Q: What does r2SCAN give for magnesium orthotellurate (R3) (T/K = 300)?
A: The lattice thermal conductivity κL of an individual 100 nm crystallite along the a axis is 6.9 W/(m·K), the intragranular κ_lat along the b axis (grain size 100 nm) is 6.9 W/(m·K) and the lattice thermal conductivity along the c axis within a single 100 nm grain is 6.3 W/(m·K).